In7Al (Fm-3m)
functional: OFR2
remark: doubtful
DOS within ~0.4 eV of E_F: 0.578 states/eV per atom

rock-salt ScS (Fm-3m), Ta substituting for Sc, 1 in 16
functional: optPBE-vdW
DOS within ~0.4 eV of E_F: 0.608 states/eV per atom

LaPd2O4 (I41/a)
functional: vdW-DF-C09
DOS within ~0.4 eV of E_F: 0.558 states/eV per atom

CrWN2 (Pmm2), Nb substituting for W, under -1.6% of biaxial strain in the (001) plane ({10-10} on the underlying hexagonal axes), 25% Nb
functional: vdW-DF-C09
DOS within ~0.4 eV of E_F: 0.560 states/eV per atom

C5Ta2VW2 (No. 139), Vac_W^0 center, 50-atom supercell
functional: r2SCAN+D3(BJ)-ATM
DOS within ~0.4 eV of E_F: 0.383 states/eV per atom
spin polarization near E_F: 3.50 %
total magnetic moment per cell: 1.34 Bohr magnetons
highest spin moment of any atom: 1.058 Bohr magnetons

SrMg7Al5 (Cm)
functional: OFR2
DOS within ~0.4 eV of E_F: 0.394 states/eV per atom

NOZr6 (No. 155), S_O center, substitution level 1/4
functional: LDA
DOS within ~0.4 eV of E_F: 0.744 states/eV per atom

Sn2Si6C7Ge (R3m), neutral C vacancy (site 6 of 7), 48-atom cell
functional: HSE06
DOS within ~0.4 eV of E_F: 0.093 states/eV per atom

cubic perovskite strontium ferrate(IV), Mn_Fe center, substitution level 1/8
functional: HSE06
remark: doubtful: the cell isn't fully relaxed
DOS within ~0.4 eV of E_F: 0.077 states/eV per atom
spin polarization near E_F: 81.39 %
total magnetic moment per cell: 31 Bohr magnetons
highest spin moment of any atom: 3.843 Bohr magnetons

In2PdRh (No. 123), Sn_In center, substitution level 1/16
functional: rMS-RPBEl
DOS within ~0.4 eV of E_F: 0.457 states/eV per atom

Ag4In (No. 87)
functional: LDA+SOC
DOS within ~0.4 eV of E_F: 0.284 states/eV per atom

N7Ti2Zr5 (No. 139), Ta_Zr center (site 2 of 3), 20% Ta doping
functional: r2SCAN+SOC
DOS within ~0.4 eV of E_F: 0.407 states/eV per atom

Mn2CoB2 (Cmmm), Ni substituting for Co, 1 in 6
functional: optPBE-vdW
DOS within ~0.4 eV of E_F: 0.722 states/eV per atom
spin polarization near E_F: -15.14 %
total magnetic moment per cell: 32.81 Bohr magnetons
highest spin moment of any atom: 2.229 Bohr magnetons

In3Pt2 (No. 164), Pd_In center (6-fold site), substitution level 1/18
functional: r²SCAN
DOS within ~0.4 eV of E_F: 0.274 states/eV per atom

Ir3Pt4RhSc4Zn4 (No. 215)
functional: r²SCAN
DOS within ~0.4 eV of E_F: 0.352 states/eV per atom
alloy formation enthalpy from the F-43m parent compounds ScRhPtZn and ScIrPtZn: -0.360 meV/atom

Cu2OTi4 (No. 227), Cd_Ti center (6-fold site), substitution level 1/16
functional: PBEsol
DOS within ~0.4 eV of E_F: 0.946 states/eV per atom
spin polarization near E_F: -1.65 %
total magnetic moment per cell: 1.249 Bohr magnetons
highest spin moment of any atom: 0.069 Bohr magnetons

CoMn6Pt (No. 123)
functional: r²SCAN
remark: doubtful: the cells may be in different spin or electronic states, so their differences needn't come from the stated change
DOS within ~0.4 eV of E_F: 1.265 states/eV per atom
spin polarization near E_F: 19.34 %
highest spin moment of any atom: 3.020 Bohr magnetons

CaTe3Y2 (No. 164), Y_i^0 center, 24-atom supercell
functional: LAK
DOS within ~0.4 eV of E_F: 0.473 states/eV per atom

AuBiMgTe3 (No. 11)
functional: PBEsol
DOS within ~0.4 eV of E_F: 0.235 states/eV per atom
Hill shear modulus: 13.29 GPa
VRH-averaged elastic modulus E: 35.16 GPa
Poisson's ratio (Voigt–Reuss–Hill average): 0.323
speed of sound (longitudinal, polycrystalline): 2.549 km/s
speed of sound (shear waves, polycrystal): 1.303 km/s

Au3Pt (No. 12), H_i^0 center, 32-atom supercell
functional: HISS
DOS within ~0.4 eV of E_F: 0.192 states/eV per atom

B2Fe6Si (No. 71), Os_Fe center (10-fold site), substitution level 1/24
functional: PBEsol
remark: doubtful: the cells may be in different spin or electronic states, so their differences needn't come from the stated change
DOS within ~0.4 eV of E_F: 0.985 states/eV per atom
spin polarization near E_F: -10.62 %
total magnetic moment per cell: 28.73 Bohr magnetons
highest spin moment of any atom: 1.827 Bohr magnetons

GePRu2Y (No. 107), V_Y^0 center, 25-atom supercell
functional: MGGAC
DOS within ~0.4 eV of E_F: 0.412 states/eV per atom

RuCuAl3 (I4mm), neutral Ru-on-Cu antisite, 25-atom cell
functional: r²SCAN
DOS within ~0.4 eV of E_F: 0.209 states/eV per atom

HfPt4ScSi2 (No. 38)
functional: WC
DOS within ~0.4 eV of E_F: 0.344 states/eV per atom